Computed values

NbVSe4 [No. 65] by MACE-MPA-0 (machine-learned potential) -> volume 23 Å³ per atom
InGa2Al3N6 [Cm], (010) surface, 4.8 Å film by PBEsol -> ionization potential 5.7 eV